Calculations on an O atom (bonded to 1 In and 3 Zn; 2.80 Å from the defect) at an O vacancy holding one H (charge +1; as H on metal; the missing O was bonded to 2 In and 1 Zn; nearest metals Zn at 2.0 Å, In at 2.1 Å, In at 2.5 Å, Zn at 2.8 Å and Zn at 3.2 Å) in In-Zn-O in the amorphous phase (In:Zn at. ratio 1:5) with r²SCAN (remark: not checked against measurements; a learned potential made the glass; without the cell's charged background, about 0.2 eV higher per unit of positive charge; with the core hole its sign may differ) yield a ΔEB(O 1s, initial state) with respect to the pristine-film O average of -0.36 eV and an O 1s binding energy shift without final-state effects, relative to the same atom in the absence of the defect of 0.28 eV.